## Si$_{3}$H$_{8}$* dissociation into SiH$_{3}$SiH$_{2}$SiH$_{2}$* and H* on the Si-terminated (112) surface of tetragonal WSi$_{2}$ with 6.4 preadsorbed Br atoms per nm², lateral cell area: 1.24 nm²
rev-vdW-DF2 results
remark: the layer has a lower arrangement that the search missed; the surface itself rearranges; the layer rearranges into a higher form than its reference, and a lower one may exist; the saddle is mainly another motion than the bond's breaking
breaking Si-H bond distance at the TS: 1.82 angstrom
magnitude of the imaginary frequency at the transition state in the rigid-slab approximation: 219 cm⁻¹
net Bader charge of the adsorbate at the transition state: -0.17 e
ZPE difference between transition state and initial state: -0.03 eV

## Si$_{3}$H$_{8}$(ads) → SiH$_{3}$SiH$_{2}$SiH$_{2}$(ads) + H(ads) on Si-terminated Mo$_{3}$Si(110), CO-precovered at 3.0 nm⁻², lateral cell area: 1.35 nm²
rev-vdW-DF2 results
breaking Si-H bond distance at the TS: 2.32 angstrom
magnitude of the imaginary frequency at the transition state in the rigid-slab approximation: 536 cm⁻¹
net Bader charge of the adsorbate at the transition state: -0.48 e
ZPE difference between transition state and initial state: -0.05 eV

## the reaction SiH3CH3* → SiH2CH3* + H* on Si-terminated tetragonal MoSi2(112) precovered with 5.6 I per nm², 1.24 nm² cell
rev-vdW-DF2 results
remark: the barrier may be far too high, as the path may not begin at the reactant's lowest pose; the surface itself rearranges; the layer rearranges into a higher form than its reference, and a lower one may exist; the search may have missed a lower arrangement of the layer
breaking Si-H bond distance at the TS: 2.23 angstrom
magnitude of the imaginary frequency at the transition state in the rigid-slab approximation: 309 cm⁻¹
net Bader charge of the adsorbate at the transition state: -0.25 e
ZPE difference between transition state and initial state: -0.08 eV

## SiH$_{2}$Cl$_{2}$* → SiHCl$_{2}$* + H* on CsCl-type RuSi(110), Ru/Si termination, 3.1 PF$_{3}$ per nm² precoverage, lateral cell area: 0.97 nm²
rev-vdW-DF2 results
breaking Si-H bond distance at the TS: 3.15 angstrom
magnitude of the imaginary frequency at the transition state in the rigid-slab approximation: 442 cm⁻¹
net Bader charge of the adsorbate at the transition state: -0.25 e
ZPE difference between transition state and initial state: -0.06 eV

## the reaction SiH3N(C(CH3)(NCH3))(CH3)* → SiH2N(C(CH3)(NCH3))(CH3)* + H* on Sc/Si-terminated ScSi(010) (axes c < a < b)
rev-vdW-DF2 results
remark: it probably has a faster way to split
breaking Si-H bond distance at the TS: 2.60 angstrom
magnitude of the imaginary frequency at the transition state in the rigid-slab approximation: 400 cm⁻¹
net Bader charge of the adsorbate at the transition state: -1.33 e
ZPE difference between transition state and initial state: -0.08 eV

## H loss from SiH$_{3}$N(CH$_{3}$)$_{2}$* to give SiH$_{2}$N(CH$_{3}$)$_{2}$* and H* on the Si-terminated (10-12) facet of NbSi$_{2}$ already carrying 13.7 Si adatoms per nm², lateral cell area: 1.53 nm²
rev-vdW-DF2 results
remark: the layer has a lower arrangement that the search missed; the barrier may be too high, as the path starts above the reactants' lowest state
breaking Si-H bond distance at the TS: 1.71 angstrom
magnitude of the imaginary frequency at the transition state in the rigid-slab approximation: 119 cm⁻¹
net Bader charge of the adsorbate at the transition state: -0.15 e
ZPE difference between transition state and initial state: -0.09 eV

## reaction SiH3CH3* → SiH2CH3* + H* on Si-terminated PtSi(011) (axes b < a < c) precovered with 4.4 PF3 per nm², lateral cell area: 1.58 nm²
rev-vdW-DF2 results
remark: the layer has a lower arrangement that the search missed; counts from the reactant's rearranged layer; the search may have missed a lower arrangement of the layer
breaking Si-H bond distance at the TS: 1.73 angstrom
magnitude of the imaginary frequency at the transition state in the rigid-slab approximation: 440 cm⁻¹
net Bader charge of the adsorbate at the transition state: -0.05 e
ZPE difference between transition state and initial state: -0.03 eV

## adsorbed Si$_{2}$H$_{6}$ → adsorbed SiH$_{3}$SiH$_{2}$ + adsorbed H on Ir(111) bearing 2.5 Me-amd ligands per nm², 1.61 nm² cell, Me-amd: N,N'-dimethylacetamidinate
rev-vdW-DF2 results
remark: the saddle is mainly another motion than the bond's breaking; further bonds break past the saddle
breaking Si-H bond distance at the TS: 1.55 angstrom
magnitude of the imaginary frequency at the transition state in the rigid-slab approximation: 53 cm⁻¹
net Bader charge of the adsorbate at the transition state: -0.01 e
ZPE difference between transition state and initial state: -0.03 eV

## SiHCl$_{3}$* → SiCl$_{3}$* + H* on Si-terminated RhSi(011) (MnP type, b < a < c) with 10.1 F nm⁻² preadsorbed, lateral cell area: 1.58 nm²
rev-vdW-DF2 results
remark: the layer has a lower arrangement that the search missed; the surface itself rearranges; counts from the reactant's rearranged layer; the top may be too high, as its layer is in a higher form than the reactant's; may include a further rebuilding of the surface
breaking Si-H bond distance at the TS: 1.80 angstrom
magnitude of the imaginary frequency at the transition state in the rigid-slab approximation: 136 cm⁻¹
net Bader charge of the adsorbate at the transition state: 0.17 e
ZPE difference between transition state and initial state: -0.07 eV

## the reaction Si3H8* → SiH3SiHSiH3* + H* on Si-terminated IrSi(011) (axes b < a < c) precovered with 5.1 F per nm², 1.57 nm² cell
rev-vdW-DF2 results
remark: the saddle is mainly another motion than the bond's breaking
breaking Si-H bond distance at the TS: 1.61 angstrom
magnitude of the imaginary frequency at the transition state in the rigid-slab approximation: 50 cm⁻¹
net Bader charge of the adsorbate at the transition state: 0.35 e
ZPE difference between transition state and initial state: 0.01 eV

## the reaction SiH4* + Cl* → SiH3* + HCl* on Ni/Si-terminated NiSi(111) precovered with 6.9 Cl per nm², 1.16 nm² cell
rev-vdW-DF2 results
remark: the surface itself rearranges; DFT didn't follow the whole path
breaking Si-H bond distance at the TS: 2.04 angstrom
d$_{TS}$(H-Cl), forming bond: 1.54 angstrom
magnitude of the imaginary frequency at the transition state in the rigid-slab approximation: 660 cm⁻¹
net Bader charge of the adsorbate at the transition state: -0.05 e
ZPE difference between transition state and initial state: -0.12 eV